Computed values

According to MACE-MPA-0 (machine-learned potential), Pd₂NiSb₆ (P-31m) has an elastic constant C44 of 52.56 GPa, a Poisson's ratio (Hill average) of 0.326, a longitudinal speed of sound in a polycrystal of 3.908 km/s, a transverse speed of sound in a polycrystal of 1.986 km/s and an elastic Debye temperature of 229.8 K.